Computed values

Q: What does r2SCAN+rVV10 give for the (100) PtRbCs₅Te₂ surface (Pm)?
A: The surface energy per unit area is 0.28 J/m².

Q: What does DFT-r2SCAN give for the (100) surface of Cs2HfW3O12 (P4332)?
A: The surface energy per unit area is 0.73 J/m².